DFT results

Calculations on an H on metal at an O vacancy holding two H (charge 0) in amorphous In-Zn oxide (In:Zn = 5:1) with DFT (r2SCAN) (remark: such values missed their lab check, which had only other elements; a learned potential made the glass; some sites aren't minima in HSE06; some sites include a lasting rearrangement of the glass) yield a size of the quadrupole coupling C_Q of ²H (mean over the 5 sites where it's bonded to 1 In and 1 Zn) of 0.046 MHz.
With LAK on r²SCAN geometries, we obtain for a hydroxyl's H at interstitial H (charge +1) in amorphous In-Ga-Zn oxide (In:Ga:Zn = 2:1:3) (remark: such values missed their lab check, which had only other elements; a learned potential made the glass; some sites include a lasting rearrangement of the glass) a size of the quadrupole coupling C_Q of ²H (mean over the 5 sites where its O is bonded to 1 In, 1 Ga and 1 Zn) of 0.247 MHz, a size of the quadrupole coupling C_Q of ²H (mean over the 5 sites where its O is bonded to 1 In and 2 Zn) of 0.199 MHz and a size of the quadrupole coupling C_Q of ²H (mean over the 5 sites where its O is bonded to 3 Zn) of 0.227 MHz.